r2SCAN ΔSCF on r2SCAN+rVV10 geometries predicts that a surface Ir atom (bonded to 9 Ir, and to Br of the adsorbate; 1.2 Å below the adsorbate-free surface's top heavy atom; one of 2 alike) beside reacted HBr (split into Br (on Ir) and H (on O)) on Ir(111)-(2×2) with 0.25 ML of O in fcc sites (adsorption density 0.98 nm⁻²) (remark: other products may be lower) has a core-level Ir 4f7/2 binding energy (from the Fermi level, calibrated to one measured line) of 60.32 eV, a core-level Ir 4f7/2 binding-energy shift (relative to the substrate's own line) of -0.49 eV, an initial-state part of the Ir 4f7/2 shift (relative to the substrate's own line) of -0.50 eV and a final-state (screening) part of the Ir 4f7/2 shift (relative to the substrate's own line) of 0.01 eV.